[DSH] PbTa2O2F8 in P-1, on the lattice of PbV2O2F8: theoretical bandgap = 7.80 eV